{"compound": "amorphous C58H23Si13N6 at 2.253 g/cm³", "method": "r2SCAN+rVV10", "remark": "a learned potential made the glass", "Cahill minimum lattice thermal conductivity at room temperature [W/(m K)]": 1.7, "high-temperature minimum thermal conductivity (Cahill model) [W/(m K)]": 2.8, "longitudinal speed of sound [km s⁻¹]": 9.93, "shear wave velocity [km s⁻¹]": 5.66}
{"compound": "La-Si-O glass (cation ratio La:Si = 81:19)", "method": "r2SCAN+rVV10", "remark": "a learned potential made the glass", "Cahill minimum lattice thermal conductivity at room temperature [W/(m K)]": 0.73, "high-temperature minimum thermal conductivity (Cahill model) [W/(m K)]": 0.79, "longitudinal speed of sound [km s⁻¹]": 4.53, "shear wave velocity [km s⁻¹]": 2.24}
{"compound": "Si32Mg5.2O50.3N12.6 glass", "method": "r2SCAN+rVV10", "remark": "a learned potential made the glass", "Cahill minimum lattice thermal conductivity at room temperature [W/(m K)]": 1.2, "high-temperature minimum thermal conductivity (Cahill model) [W/(m K)]": 1.5, "longitudinal speed of sound [km s⁻¹]": 7.10, "shear wave velocity [km s⁻¹]": 4.09}
{"compound": "(Zr0.42Hf0.32Si0.26)O2 glass", "method": "r2SCAN+rVV10", "remark": "a learned potential made the glass", "Cahill minimum lattice thermal conductivity at room temperature [W/(m K)]": 0.97, "high-temperature minimum thermal conductivity (Cahill model) [W/(m K)]": 1.1, "longitudinal speed of sound [km s⁻¹]": 5.13, "shear wave velocity [km s⁻¹]": 2.75}
{"compound": "tantalum zirconium hafnium oxide glass (Ta0.39Zr0.38Hf0.23O2.195)", "method": "r2SCAN+rVV10", "remark": "a learned potential made the glass", "Cahill minimum lattice thermal conductivity at room temperature [W/(m K)]": 0.89, "high-temperature minimum thermal conductivity (Cahill model) [W/(m K)]": 0.98, "longitudinal speed of sound [km s⁻¹]": 4.75, "shear wave velocity [km s⁻¹]": 2.45}
{"compound": "amorphous Ge35Sb31Se25S9", "method": "r2SCAN+rVV10", "remark": "a learned potential made the glass; its conductivities tend to be high", "Cahill minimum lattice thermal conductivity at room temperature [W/(m K)]": 0.36, "high-temperature minimum thermal conductivity (Cahill model) [W/(m K)]": 0.36, "longitudinal speed of sound [km s⁻¹]": 2.84, "shear wave velocity [km s⁻¹]": 1.59}
{"compound": "bismuth lead zinc oxide glass (Bi0.63Pb0.24Zn0.13O1.315)", "method": "r2SCAN+rVV10", "remark": "a learned potential made the glass; the cells have voids", "Cahill minimum lattice thermal conductivity at room temperature [W/(m K)]": 0.37, "high-temperature minimum thermal conductivity (Cahill model) [W/(m K)]": 0.38, "longitudinal speed of sound [km s⁻¹]": 2.33, "shear wave velocity [km s⁻¹]": 1.26}
{"compound": "indium aluminum tin oxide glass (In0.5Al0.27Sn0.23O1.615)", "method": "r2SCAN+rVV10", "remark": "a learned potential made the glass", "Cahill minimum lattice thermal conductivity at room temperature [W/(m K)]": 0.98, "high-temperature minimum thermal conductivity (Cahill model) [W/(m K)]": 1.1, "longitudinal speed of sound [km s⁻¹]": 5.37, "shear wave velocity [km s⁻¹]": 2.71}